compound; symmetry; case; functional; remark; result
Os2MgZn4Ga; R-3m; -; WC; -; mean density of states in a window of roughly ±0.2 eV centred on E_F 0.397 states/eV per atom
W3Ge2Si4; C2/m; -; r2SCAN; doubtful; mean density of states in a window of roughly ±0.2 eV centred on E_F 0.092 states/eV per atom
WMo2; P-3m1; using the NbMo2 cell parameters; r2SCAN; -; mean density of states in a window of roughly ±0.2 eV centred on E_F 0.509 states/eV per atom
TiPt2NiSi4; Pm; -; r2SCAN; -; mean density of states in a window of roughly ±0.2 eV centred on E_F 0.526 states/eV per atom
hexagonal Co2Ge; P63/mmc; -; r2SCAN; -; mean density of states in a window of roughly ±0.2 eV centred on E_F 0.897 states/eV per atom
NbSe2; -; 2D sheet; r2SCAN; -; "mean density of states in a window of roughly ±0.2 eV centred on E_F 0.670 states/eV per atom; average in-plane Young's modulus of the sheet 74.48 N/m"
TaC; P3m1; -; PBE; -; mean density of states in a window of roughly ±0.2 eV centred on E_F 0.477 states/eV per atom
ordered NiGe0.25Si0.75; Pm; -3% (001) biaxial strain; r²SCAN+rVV10; -; mean density of states in a window of roughly ±0.2 eV centred on E_F 0.287 states/eV per atom